formula; symmetry; case; functional; surface formation energy [J m-2]
Ba3 Cl3 F6 In1(11-20) slab; P63/m; Cl-terminated, with BaCl and BaF2 beneath; r²SCAN; 0.35